compound	theory	remark	Γ_hop per path for step descent at 25 °C [s⁻¹]	Γ_hop per path for step descent at 100 °C [s⁻¹]	Γ_hop per path for step descent at 250 °C [s⁻¹]	Γ_hop per path for step descent at 400 °C [s⁻¹]
single Fe adatom at a type-A step edge (square microfacet) of Pd(111)	transition-state theory on r2SCAN+rVV10 with PBEsol's prefactor	this method missed its lab check on barriers; the adatom is metastable, as it's lower once it enters or rearranges the surface; the slab's magnetism may be an artefact	0.29	120	110000	5.1e+06
a single Bi adatom at an A step (with a square microfacet) of Re(0001)	transition-state theory on PBEsol with r2SCAN+rVV10's prefactor	the same calculation in r2SCAN+rVV10 missed its lab check on barriers	2.7e+06	3.7e+07	7.4e+08	3.9e+09
a single Zr adatom at an A step (with a square microfacet) of Ir(111)	transition-state theory on RPBE with r2SCAN+rVV10's prefactor	the same calculation in r2SCAN+rVV10 missed its lab check on barriers	0.41	150	130000	5.4e+06
single Pd adatom at a type-A step edge (square microfacet) of Au(111)	transition-state theory on PBEsol with r2SCAN+rVV10's prefactor	the same calculation in r2SCAN+rVV10 missed its lab check on barriers	170	18000	3.8e+06	7.4e+07
single iron adatom at the B-type step edge, with its triangular microfacet, on rhodium (111)	transition-state theory on RPBE with PBEsol's prefactor	the same calculation in r2SCAN+rVV10 missed its lab check on barriers	170	19000	4.1e+06	8.1e+07